Simulation summary

- clean (100) surface of TiN, tricarbonyl(1,3-cyclohexadiene)ruthenium adsorbed on a full inhibitor layer of butanal (bound by butanal → C4H7O* + ½ H2; 5.6 per nm²), less one molecule per cell,, 1.78 nm² surface unit cell: r²SCAN+rVV10 (remark: not checked against measurements; its electronic state is in doubt) molecular E_ads, negative for exothermic adsorption -0.63 eV
- amorphous SiO2 with 4.1 OH per nm², (cyclopentadienyl)tris(dimethylamido)hafnium adsorbed on a full inhibitor layer of acetic acid (bound by AcOH + OH* → C2H3O2* + H2O; 3.4 per nm²), 1.45 nm² cell: r²SCAN+rVV10 (remark: not checked against measurements; one patch of a glass that a learned potential made; the slab has a lower form) molecular E_ads, negative for exothermic adsorption -0.79 eV
- β-Si3N4(0001) slab with coverages of 6.0 nm⁻² for Si-H and 6.0 nm⁻² for NH, RuO4 adsorbed, 1.50 nm² surface unit cell: rev-vdW-DF2//r²SCAN+rVV10 (remark: not checked against measurements; an electron probably moves on adsorption) molecular E_ads, negative for exothermic adsorption -0.46 eV
- bare (0001) face of ruthenium, pinacolborane adsorbed, 1.01 nm² surface unit cell: r²SCAN+rVV10 molecular E_ads, negative for exothermic adsorption -0.66 eV
- Cu2O(100) surface bearing 5.6 bridging OH groups per nm², representing the native oxide of copper, (dimethylamino)trimethylsilane adsorbed, 1.43 nm² surface unit cell: rev-vdW-DF2//r²SCAN+rVV10 (remark: not checked against measurements) molecular E_ads, negative for exothermic adsorption -0.84 eV
- bare (110) face of molybdenum, MoCl5 adsorbed on a full inhibitor layer of butanal (bound by butanal → C4H7O* + ½ H2; 5.9 per nm²), 1.54 nm² surface unit cell: rev-vdW-DF2//r²SCAN+rVV10 (remark: not checked against measurements; it binds more strongly between the inhibitors; the adsorbed precursor is ionized, so this holds only at about one per cell) molecular E_ads, negative for exothermic adsorption -1.33 eV
- bare (110) face of tungsten, NH3 adsorbed on a full inhibitor layer of butanethiol (bound by BuSH → C4H9* + S* + ½ H2; 2.7 per nm²), 1.48 nm² surface unit cell: RPBE//r²SCAN+rVV10 (remark: r2SCAN+rVV10 missed its lab check on layers' densities and losses; includes a rearrangement of the surface) molecular E_ads, negative for exothermic adsorption 0.29 eV
- OH-terminated amorphous Ta2O5 (4.7 OH nm⁻²), tetrakis(dimethylamido)hafnium adsorbed on a full inhibitor layer of ethanol (bound by EtOH + OH* → C2H5O* + H2O; 4.7 per nm²), less one molecule per cell,, 1.27 nm² surface unit cell: r²SCAN+rVV10 (remark: not checked against measurements; one patch of a glass that a learned potential made; the slab has a lower form) molecular E_ads, negative for exothermic adsorption -1.99 eV
- OH-terminated amorphous Al2O3 (7.2 OH nm⁻²), bis(cyclopentadienyl)dimethylhafnium adsorbed, 1.11 nm² surface unit cell: rev-vdW-DF2//r²SCAN+rVV10 (remark: not checked against measurements; includes a surface proton's move; one patch of a glass that a learned potential made; the slab has a lower form) molecular E_ads, negative for exothermic adsorption -0.82 eV
- amorphous WO3, OH coverage 4.1 nm⁻² (native WOx model), (cyclopentadienyl)tris(dimethylamido)hafnium adsorbed, 1.46 nm² surface unit cell: HSE06-D3(BJ)//r²SCAN+rVV10 (remark: not checked against measurements; one patch of a glass that a learned potential made) molecular E_ads, negative for exothermic adsorption -1.55 eV
- bare Pt(111), bis(cyclopentadienyl)ruthenium adsorbed, 1.07 nm² cell: optB88-vdW//r²SCAN+rVV10 (remark: not checked against measurements; crowded by its periodic images; its electronic state is in doubt; the adsorbed molecule has a nearly broken bond) molecular E_ads, negative for exothermic adsorption -1.82 eV
- bare Cu(111), tricarbonyl(trimethylenemethane)ruthenium adsorbed on a full inhibitor layer of butylamine (bound by BuNH2 → C4H10N* + ½ H2; 6.1 per nm²), 1.48 nm² cell: optB88-vdW//r²SCAN+rVV10 (remark: not checked against measurements) molecular E_ads, negative for exothermic adsorption -0.40 eV
- Si(100)-2×1:H, with a single H on every dimer atom, tricarbonyl(trimethylenemethane)ruthenium adsorbed on a full inhibitor layer of butylphosphonic acid (bound by BuPO3H2 + H* → PC4H10O3* + H2; 5.1 per nm²), 1.18 nm² surface unit cell: rev-vdW-DF2//r²SCAN+rVV10 (remark: not checked against measurements) molecular E_ads, negative for exothermic adsorption -0.38 eV